Within r²SCAN+U, BaNd$_{2}$NiO$_{5}$ (space group Immm) (remark: 4f levels left out; 4f moments left out) is found to have a gap slope with pressure of -34.0 meV/GPa, a theoretical gap slope with log volume of 4.46 eV, a theoretical least direct gap slope with log volume of 4.44 eV, a log moment slope with log volume of 0.04 and a hydrostatic bulk modulus of 131 GPa.
Within DFT (r2SCAN), M-DyNbO$_{4}$ (remark: 4f levels left out) is found to have a gap slope with pressure of -5.5 meV/GPa, a theoretical gap slope with log volume of 0.84 eV and a hydrostatic bulk modulus of 153 GPa.